| Crystal | Symmetry | Method | Result |
|---|---|---|---|
| K3AuSe2 | R-3c | r2SCAN+rVV10 | rms atomic displacement of potassium per Cartesian direction at 0 K 0.067 Å; rms atomic displacement of gold per Cartesian direction at 0 K 0.042 Å; rms atomic displacement of selenium per Cartesian direction at 0 K 0.051 Å |
| Bi2Ta3S6 | P63/mcm | r²SCAN | rms atomic displacement of bismuth per Cartesian direction at 0 K 0.038 Å; rms atomic displacement of tantalum per Cartesian direction at 0 K 0.029 Å; rms atomic displacement of sulfur per Cartesian direction at 0 K 0.044 Å |
| Ag2Ta4O11 | R-3c | r²SCAN | rms atomic displacement of silver per Cartesian direction at 0 K 0.051 Å; rms atomic displacement of tantalum per Cartesian direction at 0 K 0.029 Å; rms atomic displacement of oxygen per Cartesian direction at 0 K 0.057 Å |
| Ti6Ni7Al16 | Fm-3m | r²SCAN | rms atomic displacement of titanium per Cartesian direction at 0 K 0.046 Å; rms atomic displacement of nickel per Cartesian direction at 0 K 0.040 Å; rms atomic displacement of aluminum per Cartesian direction at 0 K 0.048 Å |
| Mg(NO3)2 | Pa-3 | r²SCAN | rms atomic displacement of magnesium per Cartesian direction at 0 K 0.057 Å; rms atomic displacement of nitrogen per Cartesian direction at 0 K 0.055 Å; rms atomic displacement of oxygen per Cartesian direction at 0 K 0.070 Å |
| CaCoFeF6 | P42nm | r2SCAN+U | rms atomic displacement of calcium per Cartesian direction at 0 K 0.049 Å; rms atomic displacement of cobalt per Cartesian direction at 0 K 0.043 Å; rms atomic displacement of iron per Cartesian direction at 0 K 0.044 Å; rms atomic displacement of fluorine per Cartesian direction at 0 K 0.068 Å |
| Ca2ScTaO6 | P21/m | r²SCAN | rms atomic displacement of calcium per Cartesian direction at 0 K 0.049 Å; rms atomic displacement of scandium per Cartesian direction at 0 K 0.040 Å; rms atomic displacement of tantalum per Cartesian direction at 0 K 0.027 Å; rms atomic displacement of oxygen per Cartesian direction at 0 K 0.057 Å |
| Ca6TiO8 | Fm-3m | r²SCAN | rms atomic displacement of calcium per Cartesian direction at 0 K 0.045 Å; rms atomic displacement of titanium per Cartesian direction at 0 K 0.039 Å; rms atomic displacement of oxygen per Cartesian direction at 0 K 0.055 Å |